Computed values

Crystal, Space group, Theory, Remark, Result
Fd-3m ScNi2(110) on Pnma LaYO3(100), -, r2SCAN+rVV10 with HSE06 band edges, this method failed a lab check: a barrier's change between two metals on one substrate, Schottky barrier Φn 2.39 eV; Schottky barrier Φp 3.97 eV
hexagonal AlN(10-10)/orthorhombic CaSO4(001) heterointerface, -, r2SCAN+rVV10 with HSE06 band edges, -, valence-band offset (film minus the substrate) 2.12 eV; conduction-band offset (film minus the substrate) -0.457 eV
tetragonal MgGaAlTe4, I-4, r2SCAN, -, bulk modulus K 30 GPa
1L-MoTe2/AuAl2(111), -, r2SCAN+rVV10 with HSE06 band edges, "this method failed a lab check: a barrier's change between two contacts, against spectra", Schottky barrier Φn 0.549 eV; Schottky barrier Φp 0.826 eV
orthorhombic AlInN2(100) [wurtzite (11-20)] covered by tetragonal Hf5Te4(100), -, r2SCAN+rVV10, -, minimum interfacial distance 1.89 Å; interface dipole potential step ΔV -0.620 eV
orthorhombic Ag2GeS3(100) with a fcc Pd(111) overlayer, -, r2SCAN+rVV10 with HSE06 band edges, this method failed a lab check: a barrier's change between two metals on one substrate, Schottky barrier Φn 0.436 eV; Schottky barrier Φp 1.18 eV
Ni(111)/Sr-terminated orthorhombic perovskite-structured SrHfO3(010), -, r2SCAN+rVV10, -, interfacial distance 2.37 Å
1:2 ordered perovskite Ba3MgNb2O9(11-20) covered by hexagonal Ti5Si3(10-10), -, r2SCAN+rVV10, this method failed a lab check: work of separation, work of separation 2.57 J m-2
monoclinic ZrS3(001)/rhombohedral GaF3(01-12) heterointerface, -, r2SCAN+rVV10 with HSE06 band edges, -, valence-band offset (film minus the substrate) 6.54 eV; conduction-band offset (film minus the substrate) 0.742 eV
Cmc21 MoP2(010) on C2/m GaTe(20-1), -, r2SCAN+rVV10, -, minimum interfacial distance 3.00 Å; interface dipole potential step ΔV 0.531 eV
triclinic CaGe2O5(10-1)/rhombohedral GeSb2Te4(0001) heterointerface, -, r2SCAN+rVV10 with HSE06 band edges, -, valence-band offset (film minus the substrate) -2.97 eV; conduction-band offset (film minus the substrate) 1.47 eV
P-3m1 CaCd2Sb2(0001) on R-3m GeSb2Te4(0001), -, r2SCAN+rVV10 with HSE06 band edges, -, valence-band offset (film minus the substrate) 0.510 eV; conduction-band offset (film minus the substrate) 0.862 eV
vertical PtTe2/HgI2 heterostructure of monolayers, -, HSE06 with r2SCAN's spin-orbit shift, -, theoretical energy gap of the bottom layer 2.56 eV; theoretical energy gap of the top layer 0.646 eV
1L-MoTe2/Au(110), -, r2SCAN+rVV10 with HSE06 band edges, "this method failed a lab check: a barrier's change between two contacts, against spectra", Schottky barrier Φn 0.548 eV; Schottky barrier Φp 0.828 eV
tetragonal Ga2AsP(100) [zincblende (110)] covered by orthorhombic La2TiO5(001), -, r2SCAN+rVV10, -, work of separation 1.38 J m-2; minimum interfacial distance 1.87 Å; interface dipole potential step ΔV -2.21 eV
orthorhombic Bi2TeO6(111) covered by tetragonal Bi2O2Te(103), -, r2SCAN+rVV10, -, work of separation 1.19 J m-2; minimum interfacial distance 2.29 Å; interface dipole potential step ΔV -0.377 eV
trigonal BaSb2O6(10-11) covered by monoclinic Ta2O5(100), -, r2SCAN+rVV10, -, work of separation 1.20 J m-2; minimum interfacial distance 2.03 Å; interface dipole potential step ΔV 0.839 eV
tetragonal BiCuOTe, P4/nmm, r2SCAN, -, r²SCAN adhesion energy per unit area on zinc (0001) 0.38 J m-2; r2SCAN interface energy with Zn(0001) 0.34 J m-2; r2SCAN wetting ratio with Zn(0001) 0.492
P6/mmm YB2(10-11) on R-3c AlF3(01-12), -, r2SCAN+rVV10 with HSE06 band edges, this method failed a lab check: a barrier's change between two metals on one substrate, Schottky barrier Φn 2.21 eV; Schottky barrier Φp 8.54 eV
P42/mnm MoO2(100) on Fm-3m GeTe(111), -, r2SCAN+rVV10, -, minimum interfacial distance 1.90 Å; interface dipole potential step ΔV 1.15 eV
rhombohedral CuAlO2(01-12)/cubic CsBr(110) heterointerface, -, r2SCAN+rVV10 with HSE06 band edges, -, valence-band offset (film minus the substrate) 1.45 eV; conduction-band offset (film minus the substrate) -0.621 eV
film of CoHf on a-HfO2, -, r2SCAN with HSE06 band edges, a learned potential made the glass; doubtful, Schottky barrier Φp 4.21 eV
monoclinic Te2O5(001) covered by hexagonal Ti(0001), -, r2SCAN+rVV10, this method failed a lab check: work of separation, work of separation 8.24 J m-2
"cubic ScNiSb(110) covered by fcc Ag(111), fit 3", -, r2SCAN+rVV10, -, minimum interfacial distance 2.59 Å; interface dipole potential step ΔV 0.592 eV
Pd on BAs(110), -, r2SCAN, -, specific interfacial energy -0.542 J m-2
TiSi2(010) [Fddd] covered by η′-Cu6Sn5(110), -, r2SCAN+rVV10, -, work of separation 2.31 J m-2; minimum interfacial distance 2.26 Å; contact potential difference -0.0319 eV
NbSn on amorphous HfO2, -, r2SCAN, a learned potential made the glass, Φm of the separated electrode 4.37 eV; work of separation W_sep without relaxation 0.661 J m-2
orthorhombic YF3(010) covered by tetragonal ZnGeP2(110), -, r2SCAN+rVV10, -, work of separation 0.256 J m-2; minimum interfacial distance 1.89 Å; interface dipole potential step ΔV 0.370 eV
rhombohedral Bi2GeTe4(0001)/tetragonal PbF4(001) heterointerface, -, r2SCAN+rVV10 with HSE06 band edges, -, valence-band offset (film minus the substrate) 3.53 eV; conduction-band offset (film minus the substrate) 0.117 eV
Bi(0001)/A-type sesquioxide-structured La2O3(0001), -, r2SCAN+rVV10 with HSE06 band edges, -, Schottky barrier Φn 2.74 eV
β-FeSi2(110) covered by cubic ScPt3(100), -, r2SCAN+rVV10, this method failed a lab check: work of separation, work of separation 3.87 J m-2
Im-3m Mo(110) on F-43m CdSe(110), -, r2SCAN+rVV10, -, minimum interfacial distance 2.62 Å; interface dipole potential step ΔV 0.439 eV